Simulation summary

| Crystal | Symmetry | Functional | Mass that the first step gives off as O2 [%] |
|---|---|---|---|
| Ruddlesden-Popper Ca3Ru2O7 | - | r²SCAN | 14.7 |
| LiHgAsO4 | Cmcm, orthorhombic | r²SCAN | 2.3 |
| ordered Mg0.75Hg0.25O | Pm-3m, cubic | r²SCAN | 4.7 |
| CuRuO4 | Pnc2, orthorhombic | r²SCAN | 2.3 |
| MgMnTi2O6 | R3, rhombohedral | r2SCAN+U | 7.7 |
| MgIrO4 | P2/c, monoclinic | r²SCAN | 2.9 |